Calculated properties

triclinic Li4V3(CO3)6 [P-1] by r2SCAN+U => net magnetic moment 0.2 μB/atom
rhombohedral Pa4AmO10 (protactinium americium oxide) [R-3m] by r²SCAN => net magnetic moment 0.3 μB/atom
triclinic CaBi7Ti6O24 (calcium bismuth titanium oxide) [P1] by r²SCAN => net magnetic moment 0.0 μB/atom
orthorhombic LiIn2VCl5 (lithium indium vanadium chloride) [Cmc21] by r2SCAN+U+rVV10 => net magnetic moment 0.3 μB/atom